Simulation summary

Task: estimate the HSE06 hybrid DFT result for the (100) surface of β-TaNO in P21/c (14.7 Å film).
Answer: mean distance to the nearest neighbour 1.991 Å, distance between the film's outermost nuclei 13.98 Å and shortest distance between two atoms 1.899 Å

Task: estimate the r2SCAN meta-GGA result for the (11-20) surface of MoNi2 in P6/mmm (10.1 Å film).
Answer: mean distance to the nearest neighbour 2.400 Å, distance between the film's outermost nuclei 8.208 Å and shortest distance between two atoms 2.332 Å

Task: estimate the HSE06 hybrid DFT result for CdZn2S3 (10-10) in P31m (film thickness 5.8 Å).
Answer: mean distance to the nearest neighbour 2.324 Å, distance between the film's outermost nuclei 4.058 Å and shortest distance between two atoms 2.259 Å

Q: What does DFT (PBEsol) give for the (001) surface of AgCuO2 in P21/c (12.0 Å film)?
A: The mean distance to the nearest neighbour is 1.904 Å, the distance between the film's outermost nuclei is 10.86 Å and the shortest distance between two atoms is 1.802 Å.

Q: What does DFT (PBEsol) give for a (100) film of Mn2Pt5Zn (about 8 Å thick ({110} on the underlying cubic axes), with Cr for the outermost Mn)?
A: The mean distance to the nearest neighbour is 2.563 Å, the height between the outermost atoms is 7.353 Å and the distance from a replaced site to the nearest atom of the rest of the film is 2.518 Å.

Task: estimate the DFT (PBEsol) result for a (10-10) film of Hf2Ni4ZnGa (about 10 Å thick, with Co for the outermost Ni).
Answer: mean distance to the nearest neighbour 2.413 Å, height between the outermost atoms 9.055 Å and distance from a replaced site to the nearest atom of the rest of the film 2.330 Å

Q: What does r2SCAN meta-GGA give for the (110) surface of Ba2SrCa in P4mm (13.5 Å film)?
A: The mean distance to the nearest neighbour is 4.029 Å, the distance between the film's outermost nuclei is 10.56 Å and the shortest distance between two atoms is 3.945 Å.

Task: estimate the r2SCAN meta-GGA result for CoNi4Si10 (101) in I4/m (film thickness 9.1 Å).
Answer: mean distance to the nearest neighbour 2.273 Å, distance between the film's outermost nuclei 8.426 Å and shortest distance between two atoms 2.205 Å